Computed values

ωB97M-V with measured sublimation enthalpies predicts that the reaction Rh(acac)(cod)(g) + 3/2 CH3CH(CH3)OH(g) → Rh(s) + 3/2 CH3C(CH3)O(g) + CH2CO(g) + 5 C2H4(g) + CO(g) (acac: acetylacetonate, cod: 1,5-cyclooctadiene) (remark: this method missed its lab check) has an enthalpy change of the reaction at 298 K of 4.48 eV.
transition-state theory with Eckart tunneling on ωB97M-V//ωB97X-D3(BJ) gives the gas-phase addition MoO2Br2 + CH4 → Mo(CH3O)(OH)Br2 (remark: not checked against measurements; needs a change of spin, so may be far slower; may be far slower at low pressure; a path in another spin may be far faster) a log10 of the fraction of collisions leading to reaction at 100 °C (singlet path, high-pressure limit) of -51.8, a log10 of the fraction of collisions leading to reaction at 200 °C (singlet path, high-pressure limit) of -41.8, a log10 of the fraction of collisions leading to reaction at 300 °C (singlet path, high-pressure limit) of -35.2 and a log10 of the fraction of collisions leading to reaction at 400 °C (singlet path, high-pressure limit) of -30.5.
r2SCAN+rVV10 with PBEsol's Born charges and ε∞ gives rutile TiO2 with 1 Al for Ti and 1 interstitial H in 8 formula units (lowest arrangement found, (110) film clamped to the lattice of SnO2, space group P1, the ideal rutile cell's axes a ≤ b, single domain at 0 K and fixed strain) (remark: this method missed its lab check; the cell is polar, so this may be a frozen ferroelectric's response; undoped rutile TiO2 comes out much too soft) a min. principal dielectric constant (static) of 46.3, a second-largest principal static dielectric constant of 51.5 and a largest eigenvalue of the static dielectric tensor of 67.0.
HSE06 on r2SCAN geometries gives an O atom (bonded to 1 In, 1 Ga and 2 Zn; 3.44 Å from the defect) at an O vacancy (charge +2; the missing O was bonded to 2 In, 1 Ga and 1 Zn; nearest metals Zn at 2.5 Å, In at 2.5 Å, Ga at 2.7 Å, In at 2.8 Å and Zn at 3.1 Å) in amorphous InGaZnO4 (remark: such values missed their lab check; a learned potential made the glass; the sign means little, as η is near 1) a NQCC C_Q for ¹⁷O of 3.30 MHz.
r2SCAN on r2SCAN+rVV10 geometries predicts that a free-standing (110) film of 4 cation layers cut from rutile (P42/mnm) GeO2 (2×1 cell, with 2 × (O replaced by NH) on each face per 36 Å² cell) (remark: not checked against measurements; sensitive to the arrangement of H) has an absolute vacuum-level difference between the two surfaces of 0.01 eV.
r2SCAN on HSE06 geometries gives a vacancy of O in rutile TiO2 (P42/mnm) (charge +1, spin 1/2, about Cs symmetry, nucleus: Ti with 6 O at 1.91 to 1.99 Å, 3.51 Å from the atom with the most spin) (remark: hardly checked against measurements for such a metal; the defect's images may have set the spin's place; much of the isotropic part may be the PAW potential's error; its structure isn't quite that of the measured centre; the orbital term is left out, and may be large; in a test radical the isotropic part was over 25% off the all-electron value) an isotropic hyperfine parameter a for ⁴⁷Ti of -2.82 MHz.
RPBE on r2SCAN+rVV10 geometries predicts that one Ag adatom on unsupported graphene with a tri-vacancy (remark: not checked against measurements; a trap on the path costs more to leave; leaving the opening costs more) has a barrier to cross the sheet from its landing position of 0.10 eV.
DD-PBE0 on HSE06 geometries predicts that platinum on a lattice site complexed with hydrogen in an interstitial position in diamond cubic Si (Fd-3m, cubic) (Q = 0, S = 1/2, point group ~Cs) has a total spin-up minus spin-down population of the H atoms of 0.01 electrons, a total spin-up minus spin-down population of the Pt atoms of 0.18 electrons and a total spin-up minus spin-down population of the Si atoms of 0.80 electrons.
r2SCAN molecular dynamics predicts that the recoil ejection of GeH from the surface of H-passivated Ge(111) (one H per top-layer Ge) (individual trajectory after a 7.214 eV surface-normal kick toward the vacuum on GeH as a whole, linked to the slab by 3 Ge–Ge bonds, its Ge located 1.55 Å below the uppermost atom, 1.25 nm² cell at 0 K) has a z(13.56 fs) − z(0) for GeH of 0.580 angstrom, a z(26.65 fs) − z(0) for GeH of 1.06 angstrom, a z(42.05 fs) − z(0) for GeH of 1.52 angstrom, a z(63.59 fs) − z(0) for GeH of 2.01 angstrom, a z(92.33 fs) − z(0) for GeH of 2.51 angstrom and a z(129.98 fs) − z(0) for GeH of 3.02 angstrom.
B2GP-PLYP-D3(BJ)//ωB97X-D3(BJ) predicts that gas-phase dissociative attachment (e + PdO(OH) → OH + PdO⁻) (remark: not checked against measurements; spin-contaminated) has a 0 K thermochemical limit for the reaction of 1.36 eV.
RPBE on rescaled r2SCAN geometries predicts that a free-standing 0.99 nm diameter [10-10] nanowire of TaN (P-6m2) (36 atoms per repeat, as Ta18N18, 300 K, current along the wire) (remark: not checked against measurements; another spin state competes) has a ballistic conductance at E − E<sub>F</sub> = -0.2 eV of 3.50 G₀, a ballistic conductance at E − E<sub>F</sub> = -0.1 eV of 1.93 G₀, a ballistic conductance at E − E<sub>F</sub> = +0.1 eV of 2.41 G₀ and a ballistic conductance at E − E<sub>F</sub> = +0.2 eV of 2.64 G₀.
rev-vdW-DF2 gives N-precovered Ru(0001) (3.9 N per nm²) with adsorbed CN (slab cell with a surface area of 1.02 nm²) (remark: this method missed its lab check on clean surfaces; the search may have missed a lower arrangement of the layer) a ΔE<sub>form</sub> with CH<sub>4</sub>, NH<sub>3</sub> and H<sub>2</sub> gases as the energy reference of 2.25 eV and an E<sub>ads</sub> − E<sub>ads</sub>(clean surface), positive if weaker of 0.57 eV.
CCSD(T)//ωB97X-D3(BJ) gives the gas-phase dissociative electron attachment e⁻ + SnH3Me → SnH2Me + H⁻ (remark: not checked against measurements) a 0 K thermochemical limit for the reaction of 2.52 eV.
RPBE + transition-state theory with r2SCAN vibrations predicts that Al8Mo3 (C2/m) (0.2 at.% excess Mo, cell with β = 101°) (remark: the same calculation in r2SCAN missed its lab check on diffusion in compounds; a lower path may exist) has an activation energy for net-transport (not tracer) diffusion of Mo along the a axis at 300 °C of 2.63 eV, a log10 D_Mo (cm²/s) at 100 °C, ∥ a, net transport, not tracer of -38.7, a log10 D_Mo (cm²/s) at 300 °C, ∥ a, net transport, not tracer of -26.3 and a log10 D_Mo (cm²/s) at 400 °C, ∥ a, net transport, not tracer of -22.9.
LDA gives wurtzite AlN with Zn on 18.8% of the cation sites and compensating vacancies on 6.25% of the N sites (stress-free, one quasi-random Al39Zn9N45 cell, single domain) (remark: not checked against measurements) an e<sub>33</sub> of 1.49 C/m², an e<sub>31</sub> of -0.53 C/m², an e<sub>15</sub> of -0.33 C/m² and an e31,f piezoelectric coefficient of a substrate-clamped film of -1.05 C/m².
B3LYP-D4/C-PCM predicts that the first transition state in the aqueous cleavage of the Si-O bond of Si(OSi(OH)3)2F-OSi(OH)3 (a cluster model of SiO2) by HF2⁻ (3 further explicit waters, etchant at 1 mol/L, associative path; at this point: Si-F forms and H transfer) has an interatomic distance r(Si-O) for the bond to the departing group of 1.671 angstrom, an abs(ν<sub>imag</sub>) of 229 cm^-1, a r(Si–F, forming) of 2.203 angstrom and a ∠(incoming group···central atom–leaving group) of 174 degrees.
HSE06 gives B on Si's site next to a vacancy of O in Si2N2O (Cmc21) (charge 0, spin 1/2, about C1 symmetry, nucleus: O with 2 Si at 1.62 Å, 3.71 Å from the atom with the most spin) a Fermi contact hyperfine coupling a<sub>iso</sub> of ¹⁷O of -4.50 MHz, an A<sub>dip</sub>(¹⁷O) (A∥ = A<sub>iso</sub> + 2A_dip) of -0.37 MHz, an electric quadrupole interaction constant eQV_zz/h of O-17 of -5.34 MHz, a η<sub>Q</sub> of 0.07, a Voronoi atomic spin population ρ of 0.003 electrons and a spin-up minus spin-down p occupation in the atom's PAW sphere of 0.001 electrons.
PBEsol on rescaled r2SCAN geometries gives a free-standing 3 nm thick (010) film of NiSi (Pnma) (18 atomic layers, 300 K, current along [001]) (remark: not checked against measurements) a conductance per unit width in the ballistic limit (Fermi energy shifted by -0.2 eV) of 16.1 G₀/nm, a conductance per unit width in the ballistic limit (Fermi energy shifted by -0.1 eV) of 15.7 G₀/nm, a conductance per unit width in the ballistic limit (Fermi energy shifted by +0.1 eV) of 16.9 G₀/nm and a conductance per unit width in the ballistic limit (Fermi energy shifted by +0.2 eV) of 17.5 G₀/nm.
PBE0-D3(BJ)//ωB97X-D3(BJ) predicts that the gas-phase electron-impact dissociative ionization e + SiH<sub>3</sub>Cl → SiH<sub>3</sub>⁺ + Cl + 2e (remark: not checked against measurements) has a 0 K thermochemical limit for the reaction of 12.76 eV.
r2SCAN on r2SCAN+rVV10 geometries gives an I atom (bonded to Hf, and to Al of the surface) of intact adsorbed HfI4 on non-crystalline Al<sub>2</sub>O<sub>3</sub> carrying 7.2 OH per nm² of surface (adsorption density 0.90 nm⁻²) (remark: one small patch, and a learned potential made the glass; the surface is metastable, as it has a lower form; a bond of the surface opens) an initial-state Bader charge of I (no core hole) of -0.62 e, an atoms-in-molecules (AIM) charge on I with the core vacancy present and its charge counted of 0.06 e and an adsorbate's uptake of Bader electrons in response to core ionisation (overstates the charge transfer) of 0.16.
HSE06 on r2SCAN geometries gives an In atom (neighbours O at 2.05, 2.12, 2.14, 2.27 and 2.49 Å; nearest metal In at 3.16 Å; 4.11 Å from the defect) at interstitial H (charge 0; as H on metal; nearest metals Zn at 1.7 Å, Zn at 1.8 Å, In at 2.3 Å, In at 2.7 Å and Zn at 3.5 Å) in amorphous In-Zn oxide (In:Zn = 1:2) (remark: a learned potential made the glass; this form is never the stable one in HSE06) a s-orbital spin population in the atom's PAW sphere of 0.001 electrons, an on-site p spin magnetisation within the PAW radius of 0.002 electrons and a local d spin magnetization in the PAW sphere of 0.001 electrons.
scalar-relativistic CCSD(T) gives the Sc + Ir system (two neutral atoms in free space) (lowest electronic state found, relative to the separated-atom limit) (remark: not checked against measurements) a pair interaction energy at an interatomic distance of 0.7 Å of 671.3 eV, a pair interaction energy at an interatomic distance of 0.8 Å of 386.0 eV and a pair interaction energy at an interatomic distance of 0.9 Å of 226.5 eV.
PBEsol predicts that tetragonal (P42/nmc) HfO2 with Y on 6.25% of the cation sites and compensating vacancies on 1.56% of the O sites (clamped to the polar phase's (111) plane at +3% biaxial strain, in its own lowest orientation, one quasi-random Hf30Y2O63 cell) (remark: the same calculation in r2SCAN+rVV10 missed its lab check; the tetragonal cell is distorted, and is tetragonal only on average) has a tr(ε^S)/3 (static, relative) of 28.8, a clamped out-of-plane static dielectric constant, with the fourfold axis tilted about 55° from the normal of 24.0, a lowest eigenvalue of the clamped static dielectric tensor of 20.5, a middle principal static relative permittivity at fixed strain of 29.5 and a maximum principal value of the clamped static dielectric tensor (constant strain) of 36.5.
optB88-vdW//rev-vdW-DF2 gives the reaction Al(CH3)2* + RuCl4* → Al(CH3)2Cl* + RuCl3* on Al-terminated RuAl(100) (remark: the same calculation in rev-vdW-DF2 missed its lab check) an E<sub>a</sub> relative to separately adsorbed reactants of 0.10 eV.
r²SCAN predicts that a Si DB backed by three C atoms near the interface of SiO<sub>2</sub> with the polar faces of 4H-SiC, interface model 3 (0.6 Å into the 4H-SiC from interface 1, the Si face, (0001), of 4H-SiC against SiO2, total charge +1, reaction: Si-H + H in a bond of the channel → bare Si + H2) (remark: one path at one site in one model; only H's modes are counted; the same calculation in HSE06 missed its lab check) has a forward-barrier shift from zero-point motion with hydrogen of -0.103 eV, a ZPE correction to E<sub>a</sub>,fwd with D in place of H of -0.073 eV, a zero-point vibrational energy correction to the reverse activation barrier, ordinary hydrogen (¹H) of 0.019 eV, a ΔZPE of the reverse barrier with deuterium of 0.014 eV, a ZPE correction to the reaction energy (H) of -0.122 eV and a change in reaction energy due to zero-point energy, deuterated of -0.086 eV.
scalar-relativistic r2SCAN predicts that the Cl + Ga system (two neutral atoms in free space) (screened-to-unscreened ratio of the internuclear potential, for the lowest state found) (remark: not checked against measurements) has a screening function at r = 1.8 Å of -0.000745 and a screening function at r = 2 Å of -0.00121.
r2SCAN-D4//ωB97X-D3(BJ) predicts that the gas-phase dissociative electron attachment e⁻ + TeH(SiH3) → TeH⁻ + SiH3 (remark: not checked against measurements) has a 0 K thermochemical limit for the reaction of 0.53 eV.
rev-vdW-DF2 gives CH<sub>3</sub>CH on the γ-TiAl(110) surface terminated by Al (remark: this method missed its lab check) a formation energy (reference species: CH<sub>4</sub>(g), H<sub>2</sub>(g)) of 1.27 eV.
ωB97M-V//r2SCAN+rVV10 predicts that the reaction O-H* + ZrCp(NMe2)3 → O-Zr(C5H5)(NMe2)2* + HNMe2 (first ligand exchange) on non-crystalline Ta<sub>2</sub>O<sub>5</sub> with 4.7 surface OH per nm² (in-plane supercell area 1.27 nm²) (remark: r2SCAN+rVV10 missed its lab check on barriers; no saddle was found; one patch of a glass that a learned potential made; the barrier from the intact adsorbed state is unknown) has an effective energy barrier including the desorption step (largest climb from any state to any later state) of 1.07 eV.
HSE06 (relaxed in HSE06) + transition-state theory with r2SCAN prefactors predicts that H_i defect in amorphous Ga-Zn oxide, cation ratio Ga:Zn = 5:1 (174-atom cell, configuration 4) (remark: a learned potential made the glass; the activation energy is too high, to judge by measurements) has a log₁₀(D / cm² s⁻¹) at 100 °C for E<sub>F</sub> = E<sub>CBM</sub>, including trapping at q = -1 of -22.2, a log₁₀(D / cm² s⁻¹) at 200 °C for E<sub>F</sub> = E<sub>CBM</sub>, including trapping at q = -1 of -17.7, a log₁₀(D / cm² s⁻¹) at 300 °C for E<sub>F</sub> = E<sub>CBM</sub>, including trapping at q = -1 of -14.7 and a log₁₀(D / cm² s⁻¹) at 400 °C for E<sub>F</sub> = E<sub>CBM</sub>, including trapping at q = -1 of -12.7.
r2SCAN+rVV10 gives polar orthorhombic ZrO<sub>2</sub> (space group 29) with cation-site Lu at 12.5% and compensating O vacancies on 3.12% of the O sublattice (0 GPa, Zr<sub>28</sub>Lu<sub>4</sub>O<sub>62</sub> quasirandom supercell, single configuration) an average Bader charge of Lu of 2.22 e, an average Bader charge of Zr of 2.68 e and an average Bader charge of O of -1.35 e.
r2SCAN+rVV10 gives HF adsorbed on the (0001) face of β-Si<sub>3</sub>N<sub>4</sub> carrying 6.0 × 10¹⁴ cm⁻² OH and 6.0 × 10¹⁴ cm⁻² NH (molecular adsorbate, areal density 0.67 nm⁻²) (remark: the surface is metastable, as it has a lower form) a surface deformation energy of 0.19 eV, an E<sub>def</sub>(adsorbate) of 0.05 eV, an interaction energy of the deformed adsorbate and surface of -0.82 eV, a nonlocal correlation contribution to the adsorption energy (dispersion) of -0.07 eV, a ΔZPE of adsorption of 0.08 eV and an ω<sub>max</sub> of the adsorbate (harmonic) of 3172 cm^-1.